DFT results

Si dangling bond (backed by three Si) near the interface of SiO2 on Si(001) under 1.5% biaxial tension, 0.9 Å on the silicon side of interface no. 2 / HISS (remark: one site in one model; shallow levels aren't counted) / stable charge across the gap of Si 0.00 e